Calculated properties

BaCaZnIn in F-43m, (110) surface, 13.9 Å film
functional: GGA-PBEsol
remark: doubtful
density of states within about 0.2 eV of the Fermi level: 0.928 states/eV per atom

Al1 Ga3 P2 Sb2 in No. 160, substitutional germanium impurity at the gallium site (site 1 of 3), 1-in-12 replacement
functional: GGA-PBEsol
substitution energy: 1.1 eV

Cu1 Ga1 Ni1 Rh1, thin film exposing the (110) face, approximately 8 Å thick, with Au on the outermost Cu sites
functional: vdW-DF3-opt1
work function: 5.3 eV

Ag1 Ca2 In1 in No. 51, (110) face, film 9.1 angstroms in thickness
functional: HSE
remark: doubtful: it includes the strain energy of another functional's geometry
surface energy: 0.7 J/m2